DFT results

MgZrIrCo (space group F-43m), -1.5% biaxial strain in the (110) plane
functional: HSE12
lowest optical phonon at the zone centre (negative if imaginary): 192.7 cm⁻¹

SnGe4C (space group I-4m2, No. 119), at 1 gigapascals
functional: DFT (PBEsol)
lowest optical phonon at the zone centre (negative if imaginary): 44.13 cm⁻¹

AlFe2Mo (space group Fm-3m, No. 225)
functional: PET-OMat-S (machine-learned potential)
remark: not the ground state
lowest optical phonon at the zone centre (negative if imaginary): 176.3 cm⁻¹

Hf3Fe2Ni (space group P4/mmm), +3% uniaxial strain along [100]
functional: DFT (PBEsol)
lowest optical phonon at the zone centre (negative if imaginary): 60.12 cm⁻¹